DFT results

Zn$_3$Ni$_6$V$_2$Ta in Cmmm, #65 by PET-OMat-S (machine-learned potential) -> K$_0$ 175 GPa
TaLa$_2$KO$_6$ in C2/m, #12, neutral O vacancy (VO) (site 4 of 4), cell size N$_{atoms}$ = 40 by r²SCAN+D3(BJ) -> calculated maximum gap around the Fermi energy 3.067 eV, calculated highest occupied to lowest unoccupied eigenvalue gap 1.075 eV